formula  case  method  remark  O 1s binding energy shift without final-state effects, relative to the O average in the defect-free film [eV]  ΔEB(O 1s, initial state) with respect to the same site in the defect-free cell [eV]
a-InGaZnO4 obtained at a quenching rate of 270 K ps⁻¹  O atom (bonded to 1 In, 1 Ga and 2 Zn; 3.45 Å from the defect) at interstitial H (charge +1; as a hydroxyl; nearest metals Ga at 2.3 Å, Ga at 2.7 Å, Zn at 2.7 Å, In at 2.8 Å and Zn at 3.0 Å)  DFT (r2SCAN)  not checked against measurements; a learned potential made the glass; without the cell's charged background, about 0.2 eV higher per unit of positive charge; with the core hole its sign may differ  0.01  0.06